{"formula": "Ta2MoN3", "sg": "R32, No. 155", "xc": "DFT-r2SCAN", "lattice constant a [Å]": 5.058, "lattice constant c [Å]": 8.567, "density [g/cm³]": 13.12, "mean distance to the nearest neighbour [Å]": 2.201}
{"formula": "Ga5Al3Sb4As4", "sg": "Amm2", "case": "+3% uniaxial strain along [100]", "xc": "DFT-r2SCAN", "lattice constant a [Å]": 4.307, "lattice constant b [Å]": 16.71, "lattice constant c [Å]": 11.68, "density [g/cm³]": 4.807, "mean distance to the nearest neighbour [Å]": 2.540, "shortest distance from Sb to its first shell of neighbours [Å]": 2.617}